[rMS-RPBEl] rhombohedral In4AlPSb4 [No. 160] (remark: doubtful: it includes the strain energy of another functional's geometry): E_f = -0.09 eV/atom
[r²SCAN+SOC] hexagonal Y3RuGa3Ge2 [No. 189]: E_f = -0.83 eV/atom